First-principles data

r²SCAN+rVV10 run on silica(001) [P4₁2₁2] on magnesium sulfide (100) finished: work of separation (WoS) = 1.74 J m⁻², shortest distance across the interface = 1.96 Å, interface dipole Δ = 1.77 eV